{"compound": "third transition state in the aqueous cleavage of the Si-B bond of SiH2(OH)-BH3⁻ (a cluster model of boron-doped silicon) by F⁻ with NH4⁺", "system": "3 further explicit waters, etchant at 1 mol/L, its parts already together, direct path with no adduct; at this point: Si-F forms and Si-B breaks", "method": "B3LYP-D4/C-PCM", "interatomic distance r(Si-B) for the bond to the departing group [Å]": 2.568, "imaginary frequency magnitude [1/cm]": 88, "Si-F distance (forming bond) [Å]": 2.588, "angle between the forming bond and the leaving-group bond [deg]": 148}